{"formula": "tetragonal ordered InP0.25As0.75", "sg": "I-42m", "xc": "GFN1-xTB (tight binding)", "softest optical mode frequency at q = 0 (negative if unstable) [1/cm]": 18.68}
{"formula": "HfCrN2", "sg": "P-3m1", "xc": "PET-OMat-S (machine-learned potential)", "softest optical mode frequency at q = 0 (negative if unstable) [1/cm]": 143.8}
{"formula": "hexagonal close-packed titanium", "xc": "r2SCAN", "softest optical mode frequency at q = 0 (negative if unstable) [1/cm]": 146.7}
{"formula": "Ti3In", "sg": "Pm-3m", "xc": "PBEsol", "softest optical mode frequency at q = 0 (negative if unstable) [1/cm]": 160.9}
{"formula": "indium(II) sulfide", "case": "nanosheet, same cell size and shape as InSe", "xc": "PBEsol", "softest optical mode frequency at q = 0 (negative if unstable) [1/cm]": 42.09}
{"formula": "trigonal TeSe", "sg": "P3_221", "xc": "PET-OMat-S+D3(BJ) (machine-learned potential)", "softest optical mode frequency at q = 0 (negative if unstable) [1/cm]": 41.50}
{"formula": "tetragonal PbCaHf2O6", "sg": "P4/mmm", "xc": "MACE-MPA-0 (machine-learned potential)", "softest optical mode frequency at q = 0 (negative if unstable) [1/cm]": -183.1}
{"formula": "rhombohedral CdInAlO4", "sg": "R3m", "xc": "PBEsol", "softest optical mode frequency at q = 0 (negative if unstable) [1/cm]": 68.64}
{"formula": "MoSeTe", "case": "sheet, -1.5% uniaxial strain along a shortest lattice vector", "xc": "Stillinger-Weber (force field)", "softest optical mode frequency at q = 0 (negative if unstable) [1/cm]": 136.3}
{"formula": "hexagonal ordered In0.5Ga0.5Te", "sg": "P-6m2", "xc": "MACE-MPA-0+D3(BJ) (machine-learned potential)", "softest optical mode frequency at q = 0 (negative if unstable) [1/cm]": 18.25}
{"formula": "PbZnTe2", "sg": "P-4m2", "case": "on the lattice of CdZnTe2", "xc": "LDA", "softest optical mode frequency at q = 0 (negative if unstable) [1/cm]": -40.21}
{"formula": "WO3", "sg": "Pm-3m", "case": "-2.4% uniaxial strain along [111]", "xc": "r2SCAN", "softest optical mode frequency at q = 0 (negative if unstable) [1/cm]": -278.1}